DFT results

amorphous Ga-Zn-O with Ga:Zn = 5:1, Ga atom (bonded to 4 O; 3.80 Å from the defect) at an O vacancy holding one H (charge -1; as H on metal; the missing O was bonded to 2 Ga and 1 Zn; nearest metals Ga at 1.4 Å, Ga at 1.8 Å, Zn at 2.8 Å, Ga at 3.2 Å and Ga at 3.3 Å) by r2SCAN (remark: not checked against measurements; a learned potential made the glass; metals trap two of the electrons; without the cell's charged background, about 0.2 eV higher per unit of positive charge; with the core hole its sign may differ) -> initial-state Ga 1s binding energy relative to the average for gallium in the defect-free film -0.24 eV, initial-state Ga 1s core-level binding energy shift relative to the same atom in the defect-free structure -0.19 eV
pristine Ni(111), ordered monolayer of the carboxylic acid C12H25NO2 (R-COOH → RCOO* + ½ H2, R = 11-aminoundecyl), 4.81 molecules per nm², 1 per cell by optB88-vdW on rev-vdW-DF2 geometries (remark: this kind of calculation missed its lab check; such changes were mostly too negative; noisy by about 0.05 eV) -> work function change upon coating -2.36 eV